First-principles data

According to LDA, Li2TaNbO6 (R3) (remark: doubtful) has a CBM effective mass of 1.30 m_0. At the rSCAN level, SnWO5 (Pm) (+2.25% biaxial strain in the (010) plane) (remark: doubtful) shows a CBM effective mass of 1.00 m_0.